Compound & Case & Theory & Remark & Result \\
\hline
Ga-O bond cleavage by HF in aqueous solution in Ga(OH)2(H2O)-OSn(OH)3 (a cluster model for In, Ga, Zn or Sn oxides such as IGZO or ITO) & 3 additional explicit waters, etchant concentration 1 mol/L, via initial coordination of the entering group to the metal & ωB97M-V/SMD//B3LYP-D4 & this method missed its lab check; the metal has fewer neighbors than in many solids, so may react far more easily than its film; the metal may hold too few waters; ωB97M-V's barriers on metals are below measured ones; forms with a further bridge, which can be much lower, were left out & effective activation Gibbs energy at 25 °C (maximum rise above the lowest preceding minimum, reactants included) 47.8 kJ mol⁻¹; log₁₀(k_TST/s⁻¹) per bond (25 °C, [etchant] = 1 M) 4.4 \\
the aqueous oxidation of the In-P bond of In(OH)2(H2O)-PH2 (a cluster model of InP) by Cl2 & 3 further explicit waters, etchant at 1 mol/L, multistep oxidation & ωB97M-V/C-PCM//B3LYP-D4 & this method missed its lab check; rough, as its top isn't a saddle; the metal has fewer neighbors than in many solids, so may react far more easily than its film; the metal may hold too few waters; ωB97M-V's barriers on metals are below measured ones & effective activation Gibbs energy at 25 °C (maximum rise above the lowest preceding minimum, reactants included) 8.6 kJ mol⁻¹; log₁₀(k_TST/s⁻¹) per bond (25 °C, [etchant] = 1 M) 11.3 \\
HF attack on a Si(OSiH3)(OH)2-OSiH3 cluster representing SiO2 with Si–O bond rupture in aqueous medium & 2 additional explicit H₂O, etchant at 1 mol L⁻¹, associative reaction path & ωB97M-V/C-PCM//B3LYP-D4 & this method missed its lab check & effective activation Gibbs energy at 25 °C (maximum rise above the lowest preceding minimum, reactants included) 76.9 kJ mol⁻¹; log₁₀(k_TST/s⁻¹) per bond (25 °C, [etchant] = 1 M) -0.7 \\
aqueous-phase reaction of NH3 with Si(OH)3-SiH3 (Si cluster model) that breaks the Si-Si bond & 3 additional explicit H₂O, etchant at 1 mol L⁻¹, associative reaction path & LC-ωPBE-D3(BJ)/SMD//B3LYP-D4 & this method missed its lab check & effective activation Gibbs energy at 25 °C (maximum rise above the lowest preceding minimum, reactants included) 112.9 kJ mol⁻¹; log₁₀(k_TST/s⁻¹) per bond (25 °C, [etchant] = 1 M) -7.0 \\
oxidation of Ga(OH)2(H2O)-AsH2 (cluster representation of GaAs) at its Ga–As bond by the aqueous H2O2/H3O⁺ system & nonconcerted oxidation, 3 additional explicit H₂O, 1 M preformed etchant complex & ωB97M-V/C-PCM//B3LYP-D4 & this method missed its lab check; B3LYP-D4 and ωB97M-V disagree, so the saddle may be misplaced; probably too high, as this functional overestimates saddles with a long O-O bond; the metal has fewer neighbors than in many solids, so may react far more easily than its film; the metal may hold too few waters; ωB97M-V's barriers on metals are below measured ones & effective activation Gibbs energy at 25 °C (maximum rise above the lowest preceding minimum, reactants included) 134.9 kJ mol⁻¹; log10 of the reaction rate per bond in 1/s from the Eyring equation at 25 °C with the preassociated etchant complex at 1 M -10.8 \\
combined attack of HF and H3O⁺ on a GeF3-OGe(OH)3 cluster representing GeO2 with Ge–O bond rupture in aqueous medium & associative alternative to the most favorable pathway found, 1 M etchant as a preformed complex, 3 added explicit waters & LC-ωPBE-D3(BJ)/SMD//B3LYP-D4 & this method missed its lab check; rough, as a constrained structure stands in for a saddle & effective activation Gibbs energy at 25 °C (maximum rise above the lowest preceding minimum, reactants included) 42.1 kJ mol⁻¹ \\
the aqueous cleavage of the Ga-O bond of Ga(OH)2(H2O)-OSn(OH)3 (a cluster model of an oxide of In, Ga, Zn or Sn, such as IGZO or ITO) by F⁻ & 3 further explicit waters, etchant at 1 mol/L, a path on which the metal first binds the new group & LC-ωPBE-D3(BJ)/SMD//B3LYP-D4 & this method missed its lab check; the metal has fewer neighbors than in many solids, so may react far more easily than its film; the metal may hold too few waters; ωB97M-V's barriers on metals are below measured ones; forms with a further bridge, which can be much lower, were left out & effective activation Gibbs energy at 25 °C (maximum rise above the lowest preceding minimum, reactants included) 19.8 kJ mol⁻¹; log₁₀(k_TST/s⁻¹) per bond (25 °C, [etchant] = 1 M) 9.3 \\
silicon–carbon bond cleavage by the F⁻ ion in water for SiC or SiCO modeled as the cluster SiF3-CH(SiH3)2 & 3 additional explicit H₂O, etchant at 1 mol L⁻¹, associative reaction path & r²SCAN-D4/SMD//B3LYP-D4 & this method missed its lab check & Gibbs energy of activation at 25 °C taken as the largest increase from the reactants or any preceding minimum on or off the reaction path 102.7 kJ mol⁻¹; log₁₀(k_TST/s⁻¹) per bond (25 °C, [etchant] = 1 M) -5.2 \\
the aqueous cleavage of the P-O bond of PO(OH)2-OSi(OH)3 (a cluster model of phosphosilicate glass) by water & 3 further explicit waters, in pure water, a second alternative to the lowest path found, dissociative path & LC-ωPBE-D3(BJ)/SMD//B3LYP-D4 & this method missed its lab check; rough, as a constrained structure stands in for a saddle & effective activation Gibbs energy at 25 °C (maximum rise above the lowest preceding minimum, reactants included) 169.8 kJ mol⁻¹ \\
reaction of the SiO2 model cluster Si(OSiH3)2F-OSiH3 with OH⁻ and N(CH3)4⁺ in water that breaks the Si–O bond & 3 additional explicit water molecules, 1 M preassociated etchant, associative pathway & ωB97M-V/SMD//B3LYP-D4 & this method missed its lab check & effective activation Gibbs energy at 25 °C (maximum rise above the lowest preceding minimum, reactants included) 46.5 kJ mol⁻¹; log10 of the reaction rate per bond in 1/s from the Eyring equation at 25 °C with the preassociated etchant complex at 1 M 4.6 \\
aqueous-phase H2O2 oxidation of the SiH(SiH3)(OH)-SiH3 cluster model of Si at its Si-Si bond & etchant conc. 1 M, single-step oxidation, 3 added explicit H₂O & PBE0-D3(BJ)/SMD//B3LYP-D4 & this method missed its lab check; a lower path may exist & effective activation Gibbs energy at 25 °C (maximum rise above the lowest preceding minimum, reactants included) 95.0 kJ mol⁻¹; log₁₀(k_TST/s⁻¹) per bond (25 °C, [etchant] = 1 M) -3.9 \\
aqueous HF2⁻ etch step on SiN_x (cage cluster Si4(NH)6, Si-N bond broken at corner SiH-NH, other corners H-passivated) & with 3 extra explicit water molecules and 1 M etchant, via an associative route other than the lowest route identified & r²SCAN-D4/SMD//B3LYP-D4 & this method missed its lab check; ωB97M-V's Si-N barriers are far below those from measured etch rates & effective activation Gibbs energy at 25 °C (maximum rise above the lowest preceding minimum, reactants included) 40.1 kJ mol⁻¹ \\
oxidation by aqueous HO2⁻ of the Ge–Ge bond in germanium modeled as a GeH(GeH3)(OH)–GeH3 cluster & 3 extra explicit H2O, [etchant] = 1 M, multistep oxidation, not the lowest path found & LC-ωPBE-D3(BJ)/SMD//B3LYP-D4 & this method missed its lab check; rough, as a constrained structure stands in for a saddle; ωB97M-V's barriers for Ge and SiGe are far above those from measured etch rates & effective activation Gibbs energy at 25 °C (maximum rise above the lowest preceding minimum, reactants included) 117.1 kJ mol⁻¹ \\
the aqueous oxidation of the Ge-H bond of GeH(SiH3)F-H (a cluster model of SiGe) by H2O2 & 3 further explicit waters, etchant at 1 mol/L, a second alternative to the lowest path found, multistep oxidation & PBE0-D3(BJ)/SMD//B3LYP-D4 & this method missed its lab check; rough, as a constrained structure stands in for a saddle; a closed shell was kept, though an open one is lower; ωB97M-V's barriers for Ge and SiGe are far above those from measured etch rates & effective activation Gibbs energy at 25 °C (maximum rise above the lowest preceding minimum, reactants included) 139.6 kJ mol⁻¹ \\
aqueous cleavage of the Si-Si bond of SiF-Si across the dimer of a nine-atom cage cut from Si(100) and capped with H (a cluster model of silicon) by F⁻ & 3 additional explicit H₂O, etchant at 1 mol L⁻¹, associative reaction path & ωB97M-V/C-PCM//B3LYP-D4 & this method missed its lab check & effective activation Gibbs energy at 25 °C (maximum rise above the lowest preceding minimum, reactants included) 40.5 kJ mol⁻¹; log₁₀(k_TST/s⁻¹) per bond (25 °C, [etchant] = 1 M) 5.7 \\
aqueous oxidation of the Si-Si bond of SiH-Si at a corner of a ten-atom cage cut from silicon and capped with H, as on a (111) face (a cluster model of silicon) by H2O2 & etchant conc. 1 M, single-step oxidation, 3 added explicit H₂O & PBE0-D3(BJ)/SMD//B3LYP-D4 & this method missed its lab check & effective activation Gibbs energy at 25 °C (maximum rise above the lowest preceding minimum, reactants included) 118.7 kJ mol⁻¹; log₁₀(k_TST/s⁻¹) per bond (25 °C, [etchant] = 1 M) -8.0 \\
cleavage of the Si–N bond of the silicon nitride cluster model Si(NH2)(OH)2-NH2 by HF in aqueous solution & with 3 extra explicit water molecules and 1 M etchant, via an associative route other than the lowest route identified & DLPNO-CCSD(T)/CBS//B3LYP-D4 plus ωB97M-V/SMD solvation & this method missed its lab check; ωB97M-V's Si-N barriers are far below those from measured etch rates & effective activation Gibbs energy at 25 °C (maximum rise above the lowest preceding minimum, reactants included) 34.0 kJ mol⁻¹ \\
aqueous cleavage of the Hf-N bond of Hf(NH2)3-NHHf(NH2)3 (a cluster model of a nitrogen-rich nitride of Hf) by H2O2 (keeping its O-O bond) & microsolvated by 3 additional H2O, etchant at 1 M, associative route (new group binds the metal first), not the lowest identified & PBE0-D3(BJ)/SMD//B3LYP-D4 & this method missed its lab check; the metal has fewer neighbors than in many solids, so may react far more easily than its film; the metal may hold too few waters; ωB97M-V's barriers on metals are below measured ones; forms with a further bridge, which can be much lower, were left out & effective activation Gibbs energy at 25 °C (maximum rise above the lowest preceding minimum, reactants included) 52.2 kJ mol⁻¹ \\
reaction of the F⁻ anion with Si(OH)3–NHCH3 (model compound for SiCN) that cleaves the Si–N linkage in water & with 3 extra explicit water molecules and 1 M etchant, via an associative route other than the lowest route identified & LC-ωPBE-D3(BJ)/SMD//B3LYP-D4 & this method missed its lab check; ωB97M-V's Si-N barriers are far below those from measured etch rates & effective activation Gibbs energy at 25 °C (maximum rise above the lowest preceding minimum, reactants included) 59.6 kJ mol⁻¹ \\
the aqueous cleavage of the Si-O bond of Si(OSiH3)2(SiH3)-OSiH3 (a cluster model of silicon's native oxide) by OH⁻ & 3 further explicit waters, etchant at 1 mol/L, associative path & r²SCAN-D4/SMD//B3LYP-D4 & this method missed its lab check & effective activation Gibbs energy at 25 °C (maximum rise above the lowest preceding minimum, reactants included) 39.9 kJ mol⁻¹; log₁₀(k_TST/s⁻¹) per bond (25 °C, [etchant] = 1 M) 5.8 \\
GaCl2(H2O)–SbH2 + H2O (aqueous Ga–Sb cleavage, GaSb cluster model) & model with 3 extra explicit waters, bond hydrolysis in pure water & LC-ωPBE-D3(BJ)/SMD//B3LYP-D4 & this method missed its lab check; the metal has fewer neighbors than in many solids, so may react far more easily than its film; the metal may hold too few waters; ωB97M-V's barriers on metals are below measured ones & effective activation Gibbs energy at 25 °C (maximum rise above the lowest preceding minimum, reactants included) 78.0 kJ mol⁻¹; log10 k (Eyring, per bond, k in s⁻¹, 25 °C, pure water) -0.9 \\
the aqueous cleavage of the Si-Si bond of SiH3-SiH3 (a cluster model of silicon) by HF2⁻ & 3 further explicit waters, etchant at 1 mol/L, an alternative to the lowest path found, associative path & PBE0-D3(BJ)/SMD//B3LYP-D4 & this method missed its lab check & effective activation Gibbs energy at 25 °C (maximum rise above the lowest preceding minimum, reactants included) 102.6 kJ mol⁻¹ \\
the aqueous cleavage of the Ge-H bond of GeH(GeH3)(OH)-H (a cluster model of germanium) by water & 3 further explicit waters, in pure water, direct path with no adduct & PBE0-D3(BJ)/SMD//B3LYP-D4 & this method missed its lab check; ωB97M-V's barriers for Ge and SiGe are far above those from measured etch rates & effective activation Gibbs energy at 25 °C (maximum rise above the lowest preceding minimum, reactants included) 150.5 kJ mol⁻¹; log10 k (Eyring, per bond, k in s⁻¹, 25 °C, pure water) -13.6 \\
the aqueous cleavage of the Si-N bond of Si(NH2)2(OH)-NHSiH3 (a cluster model of silicon nitride) by water (helped by NH3) & 3 further explicit waters, etchant at 1 mol/L, associative path & r²SCAN-D4/SMD//B3LYP-D4 & this method missed its lab check; ωB97M-V's Si-N barriers are far below those from measured etch rates & effective activation Gibbs energy at 25 °C (maximum rise above the lowest preceding minimum, reactants included) 44.8 kJ mol⁻¹; log₁₀(k_TST/s⁻¹) per bond (25 °C, [etchant] = 1 M) 4.9 \\